a slab model of the tetragonal HfO₂ (100) surface (P42/nmc, free-standing, 8 cation layers) (Miller indices referred to a 3.6 × 3.6 × 5.2 Å cell, NH substituted for O, 3 per 37 Å² surface cell on each side) was studied in HSE06 on r2SCAN+rVV10 geometries (remark: this method missed its lab check; it may have no barrier to the lower form; sensitive to the arrangement of H; only metastable; the k-mesh can miss a band edge), where its average bulk-referenced IP of the two surfaces equals 6.04 eV. a vacuum-separated Hf₀.₅Zr₀.₅O₂ (101) slab containing 8 cation planes and constructed from the non-centrosymmetric orthorhombic structure (space group Pca2_1) (P ∥ c, alternating Hf/Zr planes, 1×2 cell, 3 adsorbed F⁻ (+ face) and 3 O → F (− face) per 74 Å²) was studied in one-shot HSE06 on r2SCAN+rVV10 orbitals and geometries (remark: this method missed its lab check; the k-mesh can miss a band edge), where its bulk-referenced IP on the positive side of the polarization equals 8.34 eV and its E_vac − E_VBM(bulk) at the negative polar surface equals 8.03 eV.